Crystal  Space group  System  Functional  Result  observed
Mo6C5  No. 12  P substitutional on C (site 2 of 3), 1 in 15  r2SCAN meta-GGA  lattice parameter a 5.437 Å; lattice constant b 9.409 Å; c lattice constant 5.386 Å; mean dopant–neighbour distance over the 6 closest atoms 2.387 Å; volumetric strain based on volume per atom 3.708 %  -
scheelite-type NaO4I  -  -  r2SCAN meta-GGA  lattice parameter a 5.318 Å; c lattice constant 11.83 Å; ρ_calc 4.246 g cm⁻³; mean nearest-neighbour (NN) spacing 1.901 Å; shortest interatomic contact 1.779 Å  a = 5.32, c = 11.93 Å (scheelite type), density = 4.174 g/cm³ (H0_4, tetragonal)
cubic Laves phase Ir2Th  -  Lu substitutional on Th, 1 in 8  r2SCAN meta-GGA  lattice parameter a 7.655 Å; mean dopant–neighbour distance over the 16 closest atoms 3.173 Å; volumetric strain based on volume per atom -0.759 %  -
PbNbSr2O6  No. 123  -  GGA-PBEsol  lattice parameter a 4.163 Å; c lattice constant 8.410 Å; ρ_calc 6.509 g cm⁻³; mean nearest-neighbour (NN) spacing 2.206 Å; mean bond length at the Pb site for 6-fold coordination 2.150 Å  -